Calculated properties

GGA-PBEsol gives S3 Te1 Zn4 (space group Cm) a mean distance d_avg of the 4 nearest atoms from the Zn site of 2.402 Å.
r²SCAN predicts that N8 Pb1 Si5 (space group R-3m) ((0001) plane strained biaxially by +3%) has a minimum optical phonon frequency ω_min at the Γ point (imaginary modes negative) of 121.7 cm-1 and a direction-averaged optical dielectric constant of 5.977.
GGA-PBEsol gives K2BaGeO4 (space group I-4) (at 6 GPa) a CBM effective mass of 0.42 m₀.
rSCAN predicts that a sheet of MoSeTe (-0.75% uniaxial strain in its plane, at right angles to a shortest lattice vector) (remark: doubtful) has a conduction band minimum below the vacuum level of 4.43 eV.